When tetragonal K2Ti2F4BrCl3 in I4mm is calculated with SevenNet-0 (machine-learned potential), the transverse speed of sound in a polycrystal is 2.695 km/s and the elastic Debye temperature is 318.8 K.